DFT results

r2SCAN+rVV10 run on partially Br-substituted Si(111):H (one H per top Si atom, 0.9 H nm⁻² exchanged for Br), surface unit cell of 1.15 nm² (remark: this method missed its lab check on level shifts) finished: VBM position of the slab on the absolute vacuum scale = -5.12 eV, lowest unoccupied state of the slab, referenced to the vacuum level = -3.83 eV
r2SCAN+rVV10 run on β-Si3N4(0001) with 6.0 NH2 and 6.0 NH per nm², etch step (*N)2(*NH)Si(OH) + HF(g) + H2O(g) → (*N)2(*NH)SiF + H2O(g) + H2O(g) (HF replacing OH, with H2O as the proton's relay), 1.50 nm² cell finished: slab valence band maximum (VBM) including surface states, relative to vacuum, before reaction = -4.49 eV, slab LUMO energy vs. vacuum before the reaction step = -0.58 eV, highest occupied energy level of the slab relative to vacuum after the reaction step and removal of any gaseous product = -4.42 eV, slab LUMO energy vs. vacuum after reaction, with any gas-phase product removed = -0.57 eV
r2SCAN+rVV10 run on single-silanol-terminated (101) surface of α-cristobalite SiO2 with a hydroxyl density of 4.9 nm⁻², etch step (*O)2TiF2 + HF(g) → (*O)TiF3 + *OH (HF breaking the Ti-O back bond; once the site has reacted with 1 HF; Ti in place of the reacting Si atom; the site also has a dative bond to *OH), 1.63 nm² supercell finished: slab valence band maximum (VBM) including surface states, relative to vacuum, before reaction = -8.30 eV, slab LUMO energy vs. vacuum before the reaction step = -3.74 eV, Δμz per cell (surface with adsorbed products − initial surface, z pointing out of the surface) = 0.29 e Å
HSE06//r2SCAN+rVV10 run on amorphous HfO2 with 6.7 OH per nm², after replacing 3.3 OH per nm² by Cl, 1.20 nm² cell (remark: a rebuilt layer, which a real surface needn't reach; one patch of a glass that a learned potential made) finished: VBM position of the slab on the absolute vacuum scale = -7.75 eV, lowest unoccupied state of the slab, referenced to the vacuum level = -2.47 eV
r2SCAN+rVV10 run on amorphous Al2O3 with 7.2 OH per nm², full inhibitor layer of trimethoxy(phenyl)silane (bound by SiPh(OMe)3 + H* → SiC8H11O2* + CH4O), 1.11 nm² cell, 2.7 molecules per nm² (remark: one patch of a glass that a learned potential made; sensitive to the site; the full layer is bonded otherwise than a lone molecule; the slab has a lower form) finished: highest occupied Kohn-Sham eigenvalue of the slab, measured from the vacuum level = -6.07 eV, vacuum-referenced conduction band minimum (CBM) of the slab = -1.49 eV
HSE06//r2SCAN+rVV10 run on initially bare bixbyite In2O3(111) surface at an adsorbed HF coverage of 0.6 nm⁻², surface unit cell of 1.78 nm² finished: VBM position of the slab on the absolute vacuum scale = -7.07 eV, lowest unoccupied state of the slab, referenced to the vacuum level = -4.68 eV
r2SCAN+rVV10 run on Ge(111) with a monolayer of H (one on each outermost Ge atom), etch step (*Ge)GeF3 + HF(g) → *GeH + GeF4(g) (HF breaking the last Ge-Ge back bond; once the site has reacted with 2 HF), 1.25 nm² supercell (remark: its k-points omit Γ, so the gap may be too wide; may include the relief of strain in an etched pit; other bonds change too; the product probably lies well above its usual form) finished: highest occupied energy level of the slab relative to vacuum after the reaction step and removal of any gaseous product = -4.65 eV, slab LUMO energy vs. vacuum after reaction, with any gas-phase product removed = -3.21 eV
r2SCAN+rVV10 run on clean (10-10) facet of GaN, etch step *GaCl + HCl(g) → *GaCl-Cl + H (on 1 N) (HCl splitting its H-Cl bond; once the site has reacted with 1 HCl), 0.99 nm² supercell finished: slab valence band maximum (VBM) including surface states, relative to vacuum, before reaction = -6.34 eV, slab LUMO energy vs. vacuum before the reaction step = -4.35 eV